First-principles data

C12H16NiS8 (P1)
functional: r²SCAN+rVV10
⟨V_Bader⟩(Ni): 14.8 Å^3
⟨V_Bader⟩(C): 9.2 Å^3
⟨V_Bader⟩(H): 6.4 Å^3
⟨V_Bader⟩(S): 24.9 Å^3

KGdZnS3 (Cmcm, #63)
functional: HSE06
computed E_g (direct): 3.72 eV

ZrCo2 (P63/mmc, #194)
functional: r²SCAN
μ_0M_s: 0.64 T
spin polarisation at the Fermi level: -37 %

Ca(ClO2)2 (Ccce, #68)
functional: r²SCAN+rVV10 shifted to the HSE06 gap
refractive index at 589 nm for light polarized along a: 1.85
real part of the refractive index for E ∥ b at 589 nm: 1.74
index of refraction along c at a wavelength of 589 nm: 1.84

Sr3Cu2Al9 (Immm, #71)
functional: r²SCAN
width of the photon-energy range with hyperbolic dispersion: 0.00 eV
mean ε2 over 800–2500 nm (interband only, no Drude term): 37

TiV2Pt9 (P4/mmm)
functional: r²SCAN
⟨V_Bader⟩(Ti): 8.7 Å^3
⟨V_Bader⟩(V): 9.3 Å^3
⟨V_Bader⟩(Pt): 16.9 Å^3

SrNiUSe3 (Cmcm, #63)
functional: r²SCAN
magnitude of the Ni spin magnetic moment with spin-orbit coupling: 0.38 Bohr magnetons
magnitude of the U spin magnetic moment with spin-orbit coupling: 2.07 Bohr magnetons
total spin moment M_spin with spin–orbit coupling (SOC): 1.91 μB per formula unit

stannite Cu2ZnSnSe4
functional: r²SCAN
elastic constant C11: 85.4 GPa
elastic constant C12: 54.0 GPa
elastic constant C13: 53.2 GPa
elastic constant C33: 86.5 GPa
elastic constant C44: 37.0 GPa
elastic constant C66: 37.8 GPa

AcAmN2 (R-3m)
functional: r²SCAN
colour parameter L*: 63
CIELAB a*: -6
yellowness (b*): 5
C*: 8

MnAuO3 (P21/m, #11)
functional: r²SCAN+U
CBM effective mass: 1.60 mₑ

BaYMnS4 (P-1)
functional: r²SCAN
magnetization M: 0.00 μB/atom

CsAgFe2I8 (P-3)
functional: r²SCAN+U+rVV10
conduction-band density-of-states effective mass: 12 mₑ
effective conduction band density of states (300 K): 1e+21 cm^-3
E(next same-spin CB) − E(lowest CB): 0.00 eV
effective hole mass: 3.0 mₑ
m_dh*: 4.1 mₑ
effective valence band density of states (300 K): 2.1e+20 cm^-3

AgPS2 (R-3, #148)
functional: r²SCAN
V_zz(Ag): -3.09 ×10²¹ V/m²
Ag-site field-gradient asymmetry parameter: 0.50
V_zz(P): -10.4 ×10²¹ V/m²
P-site field-gradient asymmetry parameter: 0.21

Ra2AmSnO6 (Fm-3m)
functional: r²SCAN
conduction-band density-of-states effective mass: 2.3 mₑ
effective conduction band density of states (300 K): 8.6e+19 cm^-3
E(next same-spin CB) − E(lowest CB): 0.31 eV
spin splitting between the conduction band edges: 1.97 eV
effective hole mass: 2.0 mₑ
m_dh*: 1.6 mₑ

ZnCrSnF6 (Cc, #9)
functional: r²SCAN+U
mean Cr spin magnetic moment including the spin polarization it induces: 4 Bohr magnetons

BaCrF5 (C2/c, #15)
functional: r²SCAN+U shifted to the HSE06 gap
refractive index n (λ → ∞): 1.47
electronic dielectric constant: 2.16
refractive index n (λ = 589 nm): 1.48
long-wavelength refractive-index anisotropy: 0.032
birefringence at a wavelength of 589 nm: 0.034
Abbe number (ν_d): 71